{"compound": "Sc2Br2Cl", "space_group": "C2/m, No. 12", "method": "DFT (r2SCAN)", "r2SCAN Eg w/o SOC [eV]": 0.72}
{"compound": "CsNaCeBr6", "space_group": "P-31c", "method": "DFT (r2SCAN)", "r2SCAN Eg w/o SOC [eV]": 1.54}
{"compound": "Sr3SnH2", "space_group": "Cmcm", "method": "DFT (r2SCAN)", "r2SCAN Eg w/o SOC [eV]": 0.44}
{"compound": "Sr3SnCl8", "space_group": "I4/mmm, No. 139", "method": "DFT (r2SCAN)", "r2SCAN Eg w/o SOC [eV]": 4.06}
{"compound": "Tl5NpO6", "space_group": "C2/m, No. 12", "method": "DFT (r2SCAN)", "r2SCAN Eg w/o SOC [eV]": 0.98}
{"compound": "Rb2ZrIBr5", "space_group": "I4mm, No. 107", "method": "DFT (r2SCAN)", "r2SCAN Eg w/o SOC [eV]": 2.55}
{"compound": "BaZnAlF7", "space_group": "P21/c", "method": "DFT (r2SCAN)", "r2SCAN Eg w/o SOC [eV]": 6.51}
{"compound": "K2UO2Br4", "space_group": "C2/m, No. 12", "method": "DFT (r2SCAN)", "r2SCAN Eg w/o SOC [eV]": 2.19}
{"compound": "Tl2ZrBr6", "space_group": "R-3, No. 148", "method": "DFT (r2SCAN)", "r2SCAN Eg w/o SOC [eV]": 2.90}
{"compound": "Sr3Zr2O7", "space_group": "I4/mmm, No. 139", "method": "DFT (r2SCAN)", "r2SCAN Eg w/o SOC [eV]": 3.79}
{"compound": "BaCa2MgSi2O8", "space_group": "P-3m1, No. 164", "method": "DFT (r2SCAN)", "r2SCAN Eg w/o SOC [eV]": 5.68}
{"compound": "RbAg(HF2)2", "space_group": "I222, No. 23", "method": "DFT (r2SCAN)", "r2SCAN Eg w/o SOC [eV]": 3.17}